r2SCAN+U gives Ca2Fe(PO4)2·2H2O [#2] a conduction-band density-of-states effective mass of 21 mₑ, a conduction band effective density of states N_c at room temperature of 2.5e+21 cm^-3, a separation between the lowest conduction band and the next one of the same spin of 0.06 eV, a valence-band density-of-states effective mass of 30 mₑ, an effective density of states in the valence band at room temperature of 4.1e+21 cm^-3 and a separation of the two highest valence bands in the VBM spin channel of 1.21 eV.

r2SCAN meta-GGA gives Ta3Sb [P4/mmm] an ε_2^inter(3 eV) of 20 and an ε_2^inter(5 eV) of 16.

r2SCAN meta-GGA gives MAX-phase GaTi2C (remark: metallic, and in good metals electrons carry most of the heat) an electronic heat conductivity λ_e at room temperature by the Wiedemann–Franz–Lorenz law of 50 W/(m·K), a bulk modulus divided by modulus of rigidity of 1.27, a longitudinal sound velocity of 7.57 km/s, a transverse acoustic velocity of 4.69 km/s, a Debye-averaged speed of sound of 5.17 km/s, a Debye characteristic temperature of 645 K and a κ_L,min of 1.7 W/(m·K).

r2SCAN+rVV10 gives Rb3Ag2HgCl9 [P-3m1] a formation energy from the elements of -1.38 eV per atom.

r2SCAN meta-GGA predicts that IrMgBa2O6 [#225] has an Ir spin moment magnitude (with SOC) of 1.03 Bohr magnetons and an O spin moment magnitude (with SOC) of 0.17 Bohr magnetons.

r2SCAN meta-GGA gives GaBF4 [I-42m] a size of the B NMR quadrupolar coupling C_Q of 0.016 MHz, a max. NQR freq. (B) of 0.008 MHz, a fluorine electric field gradient (V_zz) of 14.0 ×10²¹ V/m² and a F quadrupolar asymmetry parameter η_Q of 0.17.

r2SCAN+rVV10 gives MgBiKS3 [#11] a formation energy from the elements of -1.12 eV per atom.

r2SCAN meta-GGA gives TaIrCuO6 [#102] an electron effective mass m* of 2.40 mₑ.

r2SCAN meta-GGA predicts that TiTa5 [P21/m] has a 3d orbital population per Ti atom (occupied states) of 2.8, an occupied Ti 3d band center relative to the Fermi level of -1.28 eV, a 5d orbital population per Ta atom (occupied states) of 4.1 and an occupied Ta 5d band center relative to the Fermi level of -1.67 eV.

r2SCAN meta-GGA gives Pd9Y2La [#123] a reflectance (λ = 450 nm) of 56 %, a reflectance (λ = 550 nm) of 49 %, a reflectance (λ = 633 nm) of 44 % and a reflectance (λ = 650 nm) of 43 %.

r2SCAN meta-GGA predicts that hexagonal BaVSe3 [P63/mmc] has a barium electric field gradient (V_zz) of 5.39 ×10²¹ V/m², a Ba quadrupolar asymmetry parameter η_Q of 0.00, a size of the Ba NMR quadrupolar coupling C_Q of 30.7 MHz, a max. NQR freq. (Ba) of 15.4 MHz, a vanadium electric field gradient (V_zz) of 0.38 ×10²¹ V/m² and a V quadrupolar asymmetry parameter η_Q of 0.00.

r2SCAN+rVV10 gives AcPS [Pnma] a 6d orbital population per Ac atom (occupied states) of 1.9, a 5f orbital population per Ac atom (occupied states) of 0.5, a centre of gravity of the occupied Ac 5f states with respect to the top of the valence band of -3.01 eV, a 3p orbital population per P atom (occupied states) of 3.5, a 3p orbital population per S atom (occupied states) of 4.6 and a centre of gravity of the occupied S 3p states with respect to the top of the valence band of -2.76 eV.